HSE06 run on ThP₂S₆ (P4₂/m) finished: calculated band gap E_g = 3.49 eV
HSE06 run on CrIrAl2 (Fm-3m), (110) surface, 4.2 Å film finished: calculated band gap E_g = 0.00 eV
HISS run on FeNb (Pm3̄m) finished: calculated band gap E_g = 0.00 eV
HSEsol run on NbTlOBr₄ (C2) finished: calculated band gap E_g = 1.74 eV
PBEsol run on HfLi₂K₂Se₄ (C2/m), (010)-oriented surface, t_film = 8.0 Å finished: calculated band gap E_g = 1.66 eV
DD-RSH-CAM run on InAl3P2Sb2 (C2) finished: calculated band gap E_g = 1.72 eV
HSE06 run on AlZrMg (P6̄2m), (101̄0)-oriented surface, t_film = 20.4 Å finished: calculated band gap E_g = 0.00 eV
r²SCAN run on Ba4SrZn5 (P4/mmm), (101) surface, 11.6 Å film finished: calculated band gap E_g = 0.00 eV